BiRu$_2$O$_7$ [I2$_1$2$_1$2$_1$, No. 24] was studied in r2SCAN meta-GGA, where its V/N equals 13.2 Å³/atom.